Simulation summary

Nb2WCrN4 (space group Pmm2) by LAK → electronic DOS in a window of about ±0.4 eV centered on the Fermi energy 0.275 states/eV per atom, spin polarization near the Fermi level 73.85 %, largest on-site spin moment 2.407 Bohr magnetons
Ta4C3Si (space group P63/mmc) by PBE+rVV10L → electronic DOS in a window of about ±0.4 eV centered on the Fermi energy 0.363 states/eV per atom
MnPt6Ni5 (space group P4/mmm), +1% biaxial strain in the (001) plane by PBE → electronic DOS in a window of about ±0.4 eV centered on the Fermi energy 1.363 states/eV per atom, spin polarization near the Fermi level -36.19 %, largest on-site spin moment 3.705 Bohr magnetons, average in-plane stress (σxx + σyy)/2 (tensile > 0) 2.067 GPa
Fe6Co2PtNi3 (space group Pm), +2.4% equibiaxial strain in (001) by PBE → electronic DOS in a window of about ±0.4 eV centered on the Fermi energy 0.948 states/eV per atom, spin polarization near the Fermi level -49.76 %, largest on-site spin moment 2.725 Bohr magnetons, E_strain 6.296 meV atom⁻¹, average in-plane stress (σxx + σyy)/2 (tensile > 0) 3.334 GPa
Mo3Al8 (space group C2/m), -2% uniaxial strain parallel to [010] by r²SCAN → electronic DOS in a window of about ±0.4 eV centered on the Fermi energy 0.179 states/eV per atom, E_strain 4.048 meV atom⁻¹, applied uniaxial stress (σ > 0 for tension) -4.319 GPa
ZrTiGe2 (space group Pmmn) by PBEsol → electronic DOS in a window of about ±0.4 eV centered on the Fermi energy 0.469 states/eV per atom
Cu3Al2S6 (space group R3) by r²SCAN → electronic DOS in a window of about ±0.4 eV centered on the Fermi energy 0.528 states/eV per atom
ZrNb4AlN6 (space group P3m1) by PBEsol → electronic DOS in a window of about ±0.4 eV centered on the Fermi energy 0.366 states/eV per atom
ZrTa6C7 (space group R-3m) by r²SCAN → electronic DOS in a window of about ±0.4 eV centered on the Fermi energy 0.280 states/eV per atom
BaNi2PAs (space group P4mm), AFM stacking of FM (001) layers by rVV10 → electronic DOS in a window of about ±0.4 eV centered on the Fermi energy 0.634 states/eV per atom, largest on-site spin moment 0.327 Bohr magnetons
CsKNO8Cl (space group I-4m2) by LDA (remark: doubtful: the average over energy may be far from the value at the Fermi level itself, and can even change the other way) → electronic DOS in a window of about ±0.4 eV centered on the Fermi energy 0.616 states/eV per atom
TaW3S8 (space group Cm), -1% equibiaxial strain in (100) by PBE+D3(BJ) (remark: doubtful) → electronic DOS in a window of about ±0.4 eV centered on the Fermi energy 0.236 states/eV per atom